First-principles data

According to HSE03, SmNi2P2 (Fmmm) (+3% biaxial strain in the (001) plane, other dimensions held) has a magnetic moment of 0.0 μB/atom.

At the HSE06 level, Ba2CuNiO4 (C2/m) ((001) in-plane biaxial strain of -3%) shows a magnetic moment of 0.1 μB/atom.

At the TASK level, Cd4MnSeTe4 (R3m) (remark: not the ground state) shows a magnetic moment of 0.5 μB/atom.

At the r2SCAN+rVV10 level, Co3CuTi4 (Pmmm) (+3% [100]/[010] shear strain) (remark: doubtful) shows a magnetic moment of 0.2 μB/atom.